Q: What does PBEsol give for ZrRh₂Cu (Fm-3m)?
A: The D(E) averaged from about 0.4 eV below to about 0.4 eV above EF is 0.725 states/eV per atom.

Q: What does HSE06+D3 give for a two-dimensional crystal of CoAsO₄ (C2/m) (4 layers) (remark: doubtful)?
A: The hole effective mass (harmonic mean over directions) is 2.327 m₀.

Task: estimate the r²SCAN result for TaNbMoRh (F-43m).
Answer: D(E) averaged from about 0.4 eV below to about 0.4 eV above EF 0.857 states/eV per atom

Task: estimate the HSEsol result for a two-dimensional crystal of ordered Sn₀.₅Ge₀.₅Sb₂Te₄ (Pm) (1 layer).
Answer: theoretical band gap Eg 0.4 eV

Q: What does r²SCAN give for NiPdIr4Si4 (C2/m)?
A: The D(E) averaged from about 0.4 eV below to about 0.4 eV above EF is 0.421 states/eV per atom, the isotropic shear modulus μ (Hill approximation) is 51.27 GPa, the VRH-averaged elastic modulus E is 143.0 GPa, the NiIr₂Si₂–PdIr₂Si₂ mixing energy (P-3m1 endmembers as reference) is 7.554 meV/atom, the Poisson's ratio (Voigt–Reuss–Hill average) is 0.395 and the longitudinal sound velocity vl (polycrystalline) is 4.858 km s⁻¹.

Q: What does r2SCAN+D4 give for BSi₂P (I-42d) (remark: doubtful)?
A: The electron effective mass m* is 0.30 m₀.

Q: What does PBEsol give for the (11-20) surface of V4N2PAs (P-6m2) (4.5 Å film)?
A: The work function Φ is 4.4 eV.

Q: What does r²SCAN give for Cr at a substitutional site in germanium (P-3m1) (1 in 36)?
A: The cell length a is 4.003 Å, the unit-cell parameter c is 6.597 Å, the ⟨dNN⟩ (dopant site, 4-fold coordination) is 2.455 Å and the volumetric strain based on volume per atom is 0.430 %.

Task: estimate the BEEF-vdW result for LiMgSc8Ag2Zn4 (P2/m) (remark: doubtful: it includes the strain energy of another functional's geometry).
Answer: enthalpy of formation -0.2 eV atom⁻¹

Task: estimate the HSE06 result for a (100)-oriented surface of ordered CdS₀.₆Te₀.₄ (Imm2) (8.6 Å film).
Answer: ionization potential 6.2 eV

Q: What does LDA give for In₆P₅As (P-4m2)?
A: The theoretical occupied-unoccupied gap is 0.148 eV.

Task: estimate the HISS result for ordered NaTaSe₀.₅S₁.₅ (P3m1).
Answer: electron effective mass m* 0.46 m₀

Q: What does r²SCAN give for ordered Ta₀.₂₅Nb₁.₇₅N₃ (Pm) (remark: doubtful: the cells may differ in a second way, such as a distortion that only some of them made, so their differences needn't come from the stated change)?
A: The D(E) averaged from about 0.4 eV below to about 0.4 eV above EF is 0.269 states/eV per atom and the Ta₂N₃–Nb₂N₃ mixing energy (Pnma endmembers as reference) is -1.079 meV/atom.

Task: estimate the GAM result for ordered CsHgBrI₀.₅Cl₁.₅ (Pm).
Answer: enthalpy of formation -1.1 eV atom⁻¹

Q: What does BEEF-vdW give for the (100) surface of Zr2TiGa2 (P4/mbm) (10.5 Å film)?
A: The work function Φ is 4.0 eV.

Task: estimate the vdW-DF-cx result for a (010)-oriented surface of lithium zirconium oxide (Cmmm) (19.0 Å film).
Answer: electron affinity χ 2.4 eV